| Compound | Space group | Case | Method | Remark | Result |
|---|---|---|---|---|---|
| Sc4GeS2 | Cmcm | - | r2SCAN+rVV10 | - | average volume per atom 19.2 Å³ per atom |
| BaAg2SnS4 | I222 | - | r2SCAN, of the electrons alone, at long wavelengths | - | optical birefringence 0.233; index of refraction 2.480 |
| SiSeS | C2/m | (10-1) surface | r2SCAN+rVV10 | - | specific surface energy 0.12 J/m² |
| KLiZn3O4 | Cm | - | r2SCAN | - | magnetic moment 0.00 μB/atom |
| SrCa(O2)2 | C2 | - | r2SCAN's bands fitted to HSE06's (with spin-orbit coupling) | - | band-gap energy of the bands employed, from HSE06 with spin-orbit coupling (SOC) 5.08 eV |
| ZrTa5C5 | C2/m | - | r2SCAN, for the best-conducting or the mean polarisation | above a zero of ε1 at 1.66 eV that is too damped to count | lowest plasmon energy (best-conducting or mean polarization) 23.08 eV |
| Sc3As2Se(103) surface | Immm | - | r2SCAN | - | specific surface energy 0.68 J/m² |
| BiCuP2S6 | R-3 | - | r2SCAN+rVV10 | - | magnetic moment 0.00 μB/atom |
| RbTlTe | Pnma | - | r2SCAN+U | - | magnetic moment 0.00 μB/atom |
| Ag2CdSnTe3S | P1 | temperature: 300 | HSE06 | - | lattice thermal conductivity (LTC) along the highest-LTC direction, HSE06-BTE, 300 K 1.11 W/(m·K); average lattice thermal conductivity without isotope scattering at room temperature from the Boltzmann transport equation using HSE06 1.04 W/(m·K); relative contribution of four-phonon processes to the scattering of heat-carrying modes at room temperature, from the Boltzmann transport equation with HSE06 23.5 %; mean free path above which phonons carry half of the heat at room temperature (Boltzmann transport, HSE06) 77.3 nm; HSE06 lattice thermal conductivity in the a direction at room temperature from the phonon BTE 1.05 W/(m·K); b-axis lattice thermal conductivity at room temperature (HSE06, phonon BTE) 0.99 W/(m·K) |
| Ag3Bi7S12 | C2/m | - | r2SCAN+rVV10 | - | magnetic moment 0.00 μB/atom |
| Ti4ON(20-1) surface | P2/m | - | r2SCAN | - | E_vac − EF 3.85 eV |
| Fe3Co7 | C2/m | - | r2SCAN | - | magnetic moment 2.20 μB/atom |
| InNb2O6 | C2/m | - | G0W0 from r2SCAN | - | Fermi-level band narrowing in r2SCAN-based single-shot GW -10 %; r2SCAN+G0W0 occupied QP bandwidth 0.70 eV; G0W0 quasiparticle weight at the Fermi level (r2SCAN starting point) 0.579 |
| AgTa3O8 | Ibam | - | HSE06 | - | computed direct band gap 3.71 eV |
| BaMg2Sn2 | P4/nmm | - | r2SCAN | - | average interband ε2 from 800 to 2500 nm 9.8; average C_abs/V of a small sphere in water (λ = 700–1350 nm) 5.1 μm² per μm³; average C_abs/V of a small sphere in water (λ = 400–700 nm) 11.7 μm² per μm³ |
| Sr3Mg7Ga4 | C2/m | - | linear response in r2SCAN | - | electron-phonon coupling constant 0.39 |
| LiY3Te4 | I4/mmm | - | r2SCAN+rVV10 | - | average volume per atom 28.5 Å³ per atom |
| GdRuPO | P4/nmm | - | r2SCAN | - | enthalpy of formation -2.20 eV/atom |
| lutetium nitride | Fm-3m | temperature: 300 | PET-MAD, anharmonic (SCPH), static frequency at 300 K, on a structure that the potential relaxed and DFT didn't | - | static SCPH frequency of the lowest zone-center optical mode at room temperature using an MLIP 320 cm^-1 |
| Mg2Ge3O8 | C2/m | - | r2SCAN+rVV10 | - | modulus of rigidity (G) 55 GPa; elastic modulus 148 GPa |
| barium cadmium tantalate | P-3m1 | - | r2SCAN | - | crystal density 7.84 g/cc; energy relative to competing phases -50 meV/atom; cohesive energy of the solid 6.28 eV/atom |
| terbium monosulfide | Fm-3m | - | r2SCAN | 4f moments left out | magnetic moment 0.00 μB/atom |
| Sc5Ge4 | Cmce | - | r2SCAN | - | modulus of rigidity (G) 40 GPa; elastic modulus 104 GPa |